Formula & Symmetry & Case & Functional & Calculated minimum direct energy gap [eV] \\
\hline
caesium dihydrogen phosphate & P2$_{1}$/m, no. 11 & +1.5% (001) biaxial strain & HSE06@PBE & 6.887 \\